Simulation summary

Compound & Space group & Functional & Result \\
\hline
MgP & Fm-3m & DFT-r2SCAN & V/N 19 Å3/atom \\
Y2(CO3)2(SO4) & Fdd2 & r2SCAN, static, by perturbation theory & static SHG d_max (parallel polarizations) 4.03 pm/V; static powder d_eff 2.65 pm/V \\